With DFT-r2SCAN, we obtain for Au6SrSi (R-3m, rhombohedral) a density of 12.5 g/cm³.

Calculations on GaYTe3 (Ama2, orthorhombic) with r²SCAN + spin-orbit coupling yield a valence spin splitting of 2 meV, a valence spin splitting coefficient α of 0.14 eV Å, a conduction spin splitting of 13 meV and a conduction spin splitting coefficient α of 0.55 eV Å.

With DFT-r2SCAN, we obtain for Ba2Ge3Si (Fmmm) (remark: elastically unstable) an elastic constant (C11) of 43.2 GPa, an elastic constant (C12) of 27.8 GPa, an elastic constant (C13) of 38.2 GPa, an elastic constant (C22) of 72.3 GPa, an elastic constant (C23) of 27.7 GPa and an elastic constant (C33) of 52.6 GPa.

With DFT-r2SCAN, we obtain for ordered SrGa0.75Al0.25 (Pmm2, orthorhombic) an energy of formation of -0.41 eV/atom.